[r2SCAN meta-GGA] TiRh2Pd [No. 123]: lattice constant a = 3.885 Å, lattice constant c = 3.769 Å, density = 10.51 g/cm³, mean distance to the nearest neighbour = 2.707 Å, mean distance from Pd to its 12 nearest neighbours = 2.720 Å
[r2SCAN meta-GGA] (1 0 0) RhCu5 surface [No. 65], 3.7 Å slab: work function = 4.81 eV
[r²SCANh] Ag2ZnSiO4 [No. 7], gold on the zinc site (AuZn), sublattice concentration 1/4: calculated widest gap near the Fermi level = 0.913 eV, calculated gap between filled and empty levels = 0.913 eV, net spin moment of the cell = 1 μB, largest spin moment on one atom = 0.302 μB
[r²SCAN+D4] (10-11) SrLa2 surface [No. 164], 12.4 Å slab: density of states within about 0.2 eV of the Fermi level = 1.579 states/eV per atom
[HSE06 hybrid DFT] ordered AlP0.125As0.375Sb0.5 [No. 160], tin on the antimony site (SnSb) (site 1 of 4), 8.33% Sn doping (remark: doubtful): calculated widest gap near the Fermi level = 0.741 eV, net spin moment of the cell = 0.000 μB, largest spin moment on one atom = 0.000 μB
[r2SCAN meta-GGA] Hf4NiSi [No. 124], neutral silicon antisite on the nickel site (SiNi), 24-site supercell: mean outward shift of the defect site's first shell of neighbours = 0.026 Å, largest shift of a host atom = 0.072 Å
[OFR2] (0 0 1) Ba2ScO4 surface [No. 139], 19.8 Å slab: work function = 4.02 eV
[DFT-LDA] β′-Mg9Si5, manganese on the silicon site (MnSi) (site 3 of 3), sublattice concentration 1/10 (remark: doubtful: it includes the strain energy of another functional's geometry): substitution energy = 3.08 eV
[DFT (PBEsol)] Hf2Co2Zn, (010) surface slab, film thickness ~10 Å, plane indexed on the ordered lattice, Fe replacing the outermost Co atoms: work function = 4.10 eV
[TM] D022 HfGa3, indium on the gallium site (InGa) (site 2 of 2), sublattice concentration 1/27 (remark: doubtful: it includes the strain energy of another functional's geometry): substitution energy = 0.49 eV
[BEEF-vdW] ordered ZnS0.875Se0.125 [No. 115], cadmium on the zinc site (CdZn) (site 2 of 4), 12.5% Cd doping: calculated widest gap near the Fermi level = 1.618 eV, calculated gap between filled and empty levels = 1.618 eV
[r²SCAN+SOC] Y2Zn2In [No. 127], neutral interstitial carbon atom (C_i), 30-atom supercell, elemental reference states (remark: doubtful: it includes the strain energy of another functional's geometry): formation energy = 0.89 eV